DFT results

gallium(III) arsenide (gap: G0W0, wavelength: 589, thickness: 500) was studied in r2SCAN with independent particles and G0W0's gap, where absorption reaches 1 per μm, where its photon energy at which the absorption coefficient reaches 1 μm⁻¹ equals 1.52 eV.